{"compound": "clean (0001)-oriented ruthenium surface", "system": "recoil ejection of Ru from the surface, outermost ruthenium atom, bonded to 9 Ru neighbors in the surface, launched outward along the normal with 8.643 eV, 0.76 nm² surface cell at 0 K, one trajectory", "method": "r²SCAN molecular dynamics", "kinetic energy of the ruthenium atom's motion normal to the surface at 137.6 fs into the trajectory [eV]": 1.07, "kinetic energy of the ruthenium atom's motion normal to the surface at 173.6 fs into the trajectory [eV]": 0.77, "kinetic energy of the ruthenium atom's motion normal to the surface at 215.6 fs into the trajectory [eV]": 0.62}